- OH-terminated α-cristobalite SiO<sub>2</sub>(101) with 4.9 single Si-OH groups per nm², band of the C-C stretch of CH bonded to two C and Ru (mixed with the bend of CH bonded to two C and Ru; the higher in wavenumber of 2 such; 2 modes per cell) at the reacting site before the step O-Ru(C5H5)* + H2O + H2O → O-Ru(OH)* + CpH + H2O (earlier: RuCp2 binds at O-H and loses Cp as CpH), 1.6 nm² supercell: r2SCAN+rVV10 (remark: not checked against measurements) infrared intensity per cell for polarization perpendicular to the surface 0.6 km/mol
- otherwise H-covered Si(001)-2×1, band of the umbrella of GeH3 bonded to Si (mixed with the umbrella of GeH3 bonded to Ge; one mode per cell) at the reacting site after the step Ge2H6(g) → GeH3* + GeH3* (at the two atoms of one dimer (bare Si and bare Ge)), 2.4 nm² cell: DFT (PBEsol) (remark: not checked against measurements; the product may have lower forms) infrared intensity per cell for polarization perpendicular to the surface 140 km/mol
- β-phase Si<sub>3</sub>N<sub>4</sub> (0001) surface with areal densities of 6.0 NH<sub>2</sub>/nm² and 6.0 NH/nm², band of the N-H stretch of weakly hydrogen-bonded NH bonded to two Si (one mode per cell) at the reacting site after the step N-H* + SiHCl3 → N-SiHCl2* + HCl, 1.5 nm² supercell: rev-vdW-DF2 (remark: not checked against measurements; the product may have lower forms) infrared intensity per cell for polarization perpendicular to the surface 13 km/mol